Simulation summary

At the PET-OMAD-S (machine-learned potential) level, PbGeSi6C6Sn2 in Pm (remark: doubtful: the cell and its end members may not have kept one structure) shows an E_mix (ref. GeSi3C3Sn and PbSi3C3Sn, both Pm) of 21.68 meV atom⁻¹.